Calculated properties

| Compound | System | Functional | Theoretical thin-slab band gap with surface states for the starting surface [eV] | Vacuum-aligned highest occupied eigenvalue of the initial slab [eV] | Vacuum-referenced LUMO level of the slab prior to the reaction [eV] | Theoretical thin-slab band gap including surface states at the transition state [eV] | Theoretical thin-slab band gap with surface states for the product surface after any gaseous product has desorbed [eV] | E_HOMO (slab, vs. vacuum, after reaction, any gas product removed) [eV] |
|---|---|---|---|---|---|---|---|---|
| α-cristobalite SiO2(101) with 4.9 single silanols per nm² | reaction Zr-O-H* + Ti(OMe)4 → Zr-O-Ti(OMe)3* + MeOH (next cycle's ligand exchange; following O-H* + ZrCl4 → O-ZrCl3* + HCl and then O-ZrCl3* + H2O → O-ZrCl2(OH)* + HCl and then O-ZrCl2(OH)* + H2O → O-ZrCl(OH)2* + HCl and then O-ZrCl(OH)2* + H2O → O-Zr(OH)3* + HCl; the grafted Zr is bonded to one O and one OH of the surface), 1.63 nm² cell | HSE06-D3(BJ)//r²SCAN+rVV10 | 7.47 | -8.60 | -1.13 | 5.63 | 5.93 | -7.76 |